Simulation summary

a free-standing (110) film of 8 cation layers cut from monoclinic (P21/c) Hf0.5Zr0.5O2, Hf and Zr in alternate planes, at +3% biaxial strain, bare by HSE06 on r²SCAN+rVV10 geometries (remark: not checked against measurements) => surface energy (mean of both faces, relative to the equally strained crystal) 1.36 J/m2, excess energy over the strain-free bulk monoclinic polymorph (P21/c) 488.1 meV per cation, energy of the corresponding bulk at the same strain with respect to unstrained monoclinic (P21/c) bulk 59.4 meV per cation, magnitude of the vacuum-level offset between the two faces 0.00 eV
a free-standing (101) film of 8 cation layers cut from tetragonal (P42/nmc) HfO2, indexed on a 3.6 × 3.6 × 5.2 Å cell, bare by one-shot HSE06 on r²SCAN+rVV10 orbitals and geometries (remark: not checked against measurements) => surface energy (mean of both faces) 1.20 J/m2, energy above the bulk monoclinic (P21/c) polymorph 364.9 meV per cation, energy of the uncleaved crystal above the bulk monoclinic phase (space group P21/c) 155.5 meV per cation